Q: What does DFT-r2SCAN give for Cu2SbTe3 (010) (#9) (7.3-Å-thick slab)?
A: The DOS within ~0.2 eV of EF is 0.701 states/eV per atom.